DFT results

Within PBEsol, Cu4Mn2SnPtS8 (Amm2) is found to have an E_f of -0.34 eV/atom. The (11-20) surface of R8 Ge (R-3) (6.2 Å film, hydrogen-capped) was studied in PBE (remark: doubtful: it includes the strain energy of another functional's geometry), where its excess energy per unit surface area vs. the bulk and free H2 molecules equals 0.513 J/m^2. ordered In0.125Ga0.375Al0.5P0.75As0.25 (Pm) was studied in HSE06@PBE, where its computed band-gap energy equals 1.93 eV. A neutral vacant Si site (Va(Si)) (site 2 of 9) in ordered Ge0.25Si0.75 (P3m1) (48-atom cell) was studied in PBEsol, where its mean outward displacement of first-shell atoms from the defect site equals -0.268 Å and its maximum atomic displacement in the host lattice equals 0.321 Å. Within r2SCAN, PbZrO3 (lead zirconium oxide) (Amm2) is found to have a computed band-gap energy of 3.11 eV. Within LDA, ScAlN2 (P4/mmm) is found to have a mean atomic volume of 9.7 Å3/atom. Within PBEsol, the (100) surface of Na3LiAgCl3Br2 (Imm2) (6.0 Å film) is found to have a nearest-neighbor distance averaged over all atoms of 2.662 Å, a film thickness measured between the outermost atomic centers of 4.226 Å and a shortest interatomic distance of 2.406 Å. Within PBE+D3(BJ), a sheet of As2SSe2 (Cm) (1 layer) (remark: doubtful) is found to have an E_vac − E_CBM of 4.23 eV.